formula; system; theory; remark; result
c-BP; Zr substituting for B; DD-RSH-CAM; -; "minimum Zr–P interatomic distance in charge state +1 2.30 Å; magnitude of the Zr displacement from its lattice site for defect charge +1 0.90 Å; minimum Zr–P interatomic distance in charge state 0 2.34 Å; magnitude of the Zr displacement from its lattice site for defect charge 0 0.88 Å"
thermal ALD of TiSi2 on Si-terminated C49-TiSi2(021) (axes a < c < b) from Ti(N(CH3)2)4, then SiH3N(CH3)2; doses: 10 Pa for 2 s then 100 Pa for 10 s, with 5 s purges; a mean-field microkinetic model on RPBE//rev-vdW-DF2 (worse than guessing on published processes); "this model missed its lab check; the model has no sink for the precursor's carbon, so any that stays limits growth; no growth of TiSi2; that may be false, as this functional puts deposition too far uphill"; "net Si atom uptake per ALD cycle at 100 °C 0.00 atoms/nm²; net Ti atom uptake per ALD cycle at 100 °C 0.00 atoms/nm²; net Si atom uptake per ALD cycle at 200 °C 0.00 atoms/nm²; net Ti atom uptake per ALD cycle at 200 °C 0.00 atoms/nm²"
α-Al2O3(0001) hydroxylated to 15.3 bridge-bonded OH per nm²; ordered monolayer of the aminosilane C16H21NSi (O-H* + R-SiMe2(NMe2) → O-SiMe2R* + HNMe2, R = biphenyl-4-yl), 3.41 molecules/nm², 2 per cell; rev-vdW-DF2; "not checked against measurements; includes a rearrangement of the surface"; "per-molecule reaction energy ΔE_r (from the uncoated surface and gaseous reactant, ΔE_r < 0 favorable) 0.17 eV; SAM formation energy per area vs the unfunctionalized surface and gas-phase precursor (favorable when negative) 0.6 eV/nm²"
polar orthorhombic HfO2 (space group Pca2_1) with 6.25% of the cations replaced by Lu and 6.25% by Ta; 0 GPa, one Hf28Lu2Ta2O64 quasirandom supercell, spatially uniform +P to −P switching, cross-plane oxygen motion through Pbcm; DFT-LDA; "the same calculation in r2SCAN+rVV10 missed its lab check; real films switch at far lower fields"; "intrinsic coercive field from the maximum slope of the switching path, forward 18.6 MV/cm; theoretical intrinsic coercivity from the steepest slope of the polarization-reversal path, backward 18.8 MV/cm"
β-Si3N4(0001) with 6.0 × 10¹⁴ OH/cm² and 6.0 × 10¹⁴ NH/cm²; "etch step (*N)2SiF2 + H2O(g) → (*N)SiF2(OH) + *NH (H2O breaking the Si-N back bond; once the site has reacted with 1 HF; the site also has a dative bond to *NH2), periodic slab with a lateral area of 1.50 nm²"; rev-vdW-DF2//r2SCAN+rVV10; "not checked against measurements; the surface is metastable, as it has a lower form"; "E_ads = E(surface + reactant) − E(surface) − E(reactant) -0.79 eV; product energy relative to the separated reactants 0.06 eV"
rutile TiO2 with 1 Al for Ti and 1 Ta for Ti in 16 formula units; lowest arrangement found, stress-free, space group Fmmm, the ideal rutile cell's axes a ≤ b, single domain at 0 K and fixed strain; DFT-LDA; "the same calculation in r2SCAN+rVV10 missed its lab check; functionals disagree over twofold along one direction; undoped rutile TiO2 comes out much too soft"; "average static dielectric constant 177; zero-frequency relative permittivity along a 156; static κ along the b axis 156; c-axis static dielectric constant 221"
gas-phase dissociation WO(OMe)2 → W(OMe)2 + O; -; ωB97M-V//ωB97X-D3(BJ); "not checked against measurements; a ground state's spin is unsure"; bond dissociation energy (BDE) at 0 K 7.22 eV
amorphous HfO2 with 6.7 OH/nm²; reaction O-H* + AlMe2(OiPr) → O-AlMe2* + iPrOH (AlMe2(OiPr) = isopropoxodimethylaluminium), at a gas pressure of 10 Pa, in a 1.19 nm² simulation cell; transition-state theory on r2SCAN+rVV10; "this method missed its lab check on sticking probabilities; one patch of a glass that a learned potential made"; log10 of the reactive sticking probability at 250 °C 0.0
polar o-Hf0.5Zr0.5O2 with 3.12% of the cations replaced by Ca and 1.56% of the O sites left vacant as compensation; uniform switching through the tetragonal structure, (001) film, ε_biax = 0%, one quasirandom Zr16Hf15CaO63 cell; DFT (PBEsol); not checked against measurements; "barrier height for polarization switching 48.0 meV per formula unit; ΔE between final and initial polarization states, E_final − E_initial, with dopants kept on their original sites 15.7 meV per formula unit; c-axis spontaneous polarization, half the polarization change on switching 49.6 μC/cm2"
gaseous SnCl2(OEt); name: dichloro(ethoxo)tin; ωB97M-V//ωB97X-D3(BJ); "not checked against measurements; the ion is at best metastable"; adiabatic ionisation energy 8.21 eV
amorphous Ga-Zn oxide (Ga:Zn = 1:1); "O atom (bonded to 1 Ga and 3 Zn; 3.88 Å from the defect) at interstitial H (charge -1; as H on metal; nearest metals Zn at 1.6 Å, Zn at 1.9 Å, Ga at 2.2 Å, Ga at 3.0 Å and Ga at 3.1 Å)"; HSE06 on r2SCAN geometries; "such values missed their lab check; a learned potential made the glass; usually not the lowest form at this charge"; oxygen-17 quadrupolar coupling C_Q -3.52 MHz
polar o-ZrO2 with 3.12% of the cations replaced by Ba and 1.56% of the O sites left vacant as compensation; coherently strained (111) film, -2% biaxial, disorder represented by one Zr31BaO63 quasirandom cell, single ferroelectric domain, 1-axis long, 3-axis parallel to the fluorite-referenced polarization; r2SCAN+rVV10; not checked against measurements; effective thin-film piezoelectric coefficient d33,f (substrate-clamped, along the surface normal) -4.30 pm/V